First-principles data

Compound & Space group & Case & Functional & Remark & Substitution energy [eV] \\
\hline
SnHf3O8 & P2 & Ta dopant on a Hf site (site 1 of 3), 1 of 6 replaced & DFT-r2SCAN & doubtful & 3.15 \\
lutetium pyrogermanate (Lu2Ge2O7) & C2/m & S dopant on an O site (site 3 of 3), 1 of 21 replaced & r2SCAN+D3(BJ)-ATM & doubtful: it includes the strain energy of another functional's geometry & 3.01 \\
ZnHgC4N4S4 & P1 & P dopant on a S site, 1 of 8 replaced & DFT-r2SCAN & - & 1.48 \\
TaCo2Al & Fm-3m & Mn substituting for Ta, 1 in 8 & MACE-MPA-0 (machine-learned potential) & - & 0.03 \\
MgGeP2 & I-42d & Cd substituting for Ge, 1 in 8 & DFT-HSE06 & doubtful: it includes the strain energy of another functional's geometry & 2.60 \\
BiAuMgTe3 & P21/m & Cd dopant on a Mg site, 1 of 4 replaced & DFT (LDA) & doubtful: it includes the strain energy of another functional's geometry & 1.25 \\
Bi3Ba7O2 & I4/mmm & W dopant on a Bi site (9-fold site), 1 of 6 replaced & BEEF-vdW & doubtful: it includes the strain energy of another functional's geometry & 6.99 \\
ScFe6Ga6 & C2/m & Al substituting for Ga (site 2 of 3), 1 in 12 & DFT-HSE06 & doubtful: it includes the strain energy of another functional's geometry & -0.13 \\
AlPtLa & Pnma & Ir dopant on a Pt site, 1 of 8 replaced & DFT-r2SCAN & - & 0.57 \\
C15 Co2Nb & Fd-3m & Lu dopant on a Nb site, 1 of 8 replaced & DFT-r2SCAN & doubtful: the cells may be in different spin or electronic states, so their differences needn't come from the stated change & -2.20 \\
GaIn2As3 & Pm & Sn dopant on an As site (site 3 of 6), 1 of 12 replaced & OFR2 & doubtful: it includes the strain energy of another functional's geometry & 1.47 \\
AlRu2Si & P4/mmm & Cu dopant on a Ru site, 1 of 16 replaced & r2SCAN+SOC & doubtful: it includes the strain energy of another functional's geometry & 1.01 \\
rhombohedral Bi2Te3 & R-3m & Ta substituting for Bi, 1 in 14 & vdW-DF2 & doubtful: it includes the strain energy of another functional's geometry & 1.15 \\
ReMo3S6Te2 & P1 & Cl dopant on a S site (site 6 of 6), 1 of 12 replaced & rVV10 & - & 0.60 \\
Ga4Pd3IrCa2 & C222 & Sn dopant on a Ga site (site 1 of 3), 1 of 12 replaced & vdW-DF2 & doubtful: it includes the strain energy of another functional's geometry & 0.58 \\
InSbS & C2/m & O dopant on a S site, 1 of 12 replaced & rVV10 & - & -0.99 \\
GaRhMg & P31m & Cd dopant on a Mg site, 1 of 9 replaced & DFT-PBEsol & - & 0.59 \\
Ge3N4 & P31c & Ta substituting for Ge (site 2 of 2), 1 in 12 & r2SCAN+D3(BJ)-ATM & - & 0.03 \\
Sn4PdRhCa2 & Amm2 & Ag dopant on a Rh site, 1 of 4 replaced & DFT-r2SCAN & - & 1.32 \\
TiZr2Hf3N6 & P-3m1 & C dopant on a N site (site 2 of 3), 1 of 24 replaced & SevenNet-l3i5 (machine-learned potential) & - & 1.39 \\
Ti4SiC2S & P-6m2 & P substituting for C, 1 in 8 & DFT-PBEsol & - & 0.94 \\
AlMn2Si & P4/mmm & Ga dopant on a Si site, 1 of 8 replaced & DFT-HSE06 & doubtful: it includes the strain energy of another functional's geometry & -0.45 \\
WNb2Hf2C5 & R3m & Ge dopant on a C site (next to 6 Hf), 1 of 20 replaced & r2SCAN+SOC & - & 4.23 \\
PdYBa2O6 & Fm-3m & La dopant on an Y site, 1 of 4 replaced & r2SCAN+SOC & - & 1.10 \\